Calculated properties

[r²SCANh] tetragonal Sr₄As₂O (space group #139): volume = 27 Å³ per atom
[ensemble Monte Carlo (on r²SCAN's valleys corrected by HSE06)] AgInSnSe4 (space group I-4), bands: hse06, direction: fastest, kelvin: 300, field: 100, length: 50: maximum drift velocity of electrons = 1.38 10⁷ cm/s, field at which electrons reach 90% of their maximum velocity = 15 kV/cm, field at the electrons' peak velocity = 20 kV/cm, fall of the electrons' velocity between the field of its maximum and twice that field = 32 %, drift velocity of electrons at 100 kV/cm = 0.54 10⁷ cm/s, mean energy of electrons at 100 kV/cm = 0.704 eV
[r²SCAN, for the best-conducting or the mean polarisation] trigonal Li₂Cu₅Zn₅ (space group #156) (remark: above a zero of ε1 at 2.79 eV that is too damped to count): energy of the lowest plasmon for the best-conducting or the mean polarisation = 12.98 eV
[HSE06] ZnGaGeCON (space group P3m1): net magnetic moment = 0.0 μB per atom
[AMSET (on r²SCAN's bands)] Zn4Ge3Se10 (space group I-42d): mobility of electrons in the photodiode = 194.2 cm²/(V s), mobility of holes in the photodiode = 28.1 cm²/(V s)
[r2SCAN] Ba3Al6Si2O16 (space group C2), (11-1) surface (remark: perhaps lowered by a distortion): surface energy = 1.5 J/m²
[r²SCAN+rVV10] orthorhombic InAlN₂ (space group #33): volume = 13 Å³ per atom
[r2SCAN] orthorhombic MgGe₂O₅ (space group #62), temperature: 300: lattice thermal conductivity in its best direction at 300 K by the Boltzmann equation in r2SCAN = 16.83 W/(m K), mean lattice thermal conductivity with one isotope of each element at 300 K by the Boltzmann equation in r2SCAN = 7.63 W/(m K), share of the heat-carrying phonons' scattering that is by four-phonon collisions at 300 K by the Boltzmann equation in r2SCAN = 9.4 %, free path beyond which half of the heat is carried at 300 K by the Boltzmann equation in r2SCAN = 16.2 nm, lattice thermal conductivity along a at 300 K by the Boltzmann equation in r2SCAN = 2.96 W/(m K), lattice thermal conductivity along b at 300 K by the Boltzmann equation in r2SCAN = 16.83 W/(m K)
[HSE06] MoSI (space group F-43m): calculated least direct gap = 1.89 eV
[HSEsol] monoclinic CsIn₃Te₄ (space group #15): net magnetic moment = 0.0 μB per atom
[r2SCAN] K5Na2LiSi8 (space group P21), temperature: 300: lattice thermal conductivity along c at 300 K by the Boltzmann equation in r2SCAN = 0.49 W/(m K)
[r2SCAN] triclinic Al₂TiO₅ (aluminium titanate) (space group #2): shear modulus = 122 GPa, Young's modulus = 312 GPa [experiment: Al2TiO5 (Cmcm): Young's modulus = 13 GPa]